DFT results

Task: estimate the PBEsol+SOC result for A15 Nb<sub>3</sub>Si (Pm-3n).
Answer: density of states within about 0.4 eV of the Fermi level 1.102 states/eV per atom

Q: What does GGA-PBEsol give for Zr<sub>8</sub>Ni<sub>3</sub>Au (C222)?
A: The density of states within about 0.4 eV of the Fermi level is 1.154 states/eV per atom.

Task: estimate the GGA-PBEsol result for Ca<sub>2</sub>RhAgN (P4/mmm).
Answer: density of states within about 0.4 eV of the Fermi level 0.386 states/eV per atom, shear modulus (Hill average) 43.89 GPa, Young's modulus (Hill average) 112.0 GPa, elastic constant C11 129.0 GPa, elastic constant C12 21.70 GPa and elastic constant C13 49.93 GPa

Q: What does HSE give for a neutral Si-on-Pd antisite in Ca2Pd2Si (Fdd2) (30-atom cell)?
A: The density of states within about 0.4 eV of the Fermi level is 0.269 states/eV per atom.